Calculated properties

[rev-vdW-DF2//r²SCAN+rVV10] Ru(0001) bearing 8.9 terrace F per nm², etch step *RuOF2 + *F → RuOF3(g) (the Ru is an adatom, and takes F from the terrace), periodic surface cell, 1.01 nm² in area (remark: not checked against measurements; the open-shell product is less sure): reaction energy (to the separated products) = 3.06 eV, desorption energy of the gaseous product = 3.27 eV
[HSE06-D3(BJ)//r²SCAN+rVV10] amorphous SiO2 with 4.1 OH per nm², reaction O-H* + O-Zr(NEtMe)3* → (O)2Zr(NEtMe)2* + HNEtMe (later ligand exchange; following O-H* + Zr(NEtMe)4 → O-Zr(NEtMe)3* + HNEtMe; the grafted Zr is bonded to one O of the surface), 1.45 nm² cell (remark: not checked against measurements; may be largely strain; one patch of a glass that a learned potential made): reaction energy (to the separated products) = -0.06 eV, reaction energy (to the adsorbed products, before desorption) = -0.67 eV, desorption energy of the gaseous product = 0.61 eV
[optB88-vdW//rev-vdW-DF2] the reaction MoO(acac)2(OH)* → MoO(acac)2* + OH* on Mo(321), acac: acetylacetonate (remark: this method puts whole depositions too far uphill): reaction energy (each species adsorbed separately) = -0.82 eV
[rev-vdW-DF2] loss of one H atom from adsorbed CH3C to the N/Ti-terminated TiN(100) surface, leaving CH2C* and H* (remark: not checked against measurements): reaction energy (each species adsorbed separately) = 0.55 eV
[r²SCAN+rVV10//rev-vdW-DF2] SiSiSi* dissociation to Si2* + Si* at the (111) surface of rhodium (remark: not checked against measurements; an adsorbate's atoms are at most weakly bonded to each other; the slab's lower magnetic state isn't used): reaction energy (each species adsorbed separately) = -0.15 eV
[HSE06-D3(BJ)//r²SCAN+rVV10] Si(110) slab with one H adsorbed on each Si atom of the top layer, reaction AsH3 → AsH2* + H* (opening one of the surface's Si-Si bonds), 1.25 nm² of surface per supercell (remark: not checked against measurements): reaction energy (from the separated reactants to the adsorbed products) = 0.04 eV
[optB88-vdW//rev-vdW-DF2] CHCHCHCCHCO* dissociation to CCHCHCCHCO* + H* at the (111) surface of iridium (remark: not checked against measurements): reaction energy (each species adsorbed separately) = 0.05 eV
[rev-vdW-DF2//r²SCAN+rVV10] bare W(110), reaction Hf(MeCp)2Me(OMe) → C14H19HfO* + H* (by C-H scission; Hf(MeCp)2Me(OMe) = methoxo(methyl)bis(methylcyclopentadienyl)hafnium) at a full inhibitor layer of 3-hexyne (bound by hexyne → C6H9* + ½ H2; 3.4 per nm²), 1.48 nm² cell (remark: not checked against measurements; a product has no bond to the surface, and might desorb): reaction energy (from the separated reactants to the adsorbed products) = 0.52 eV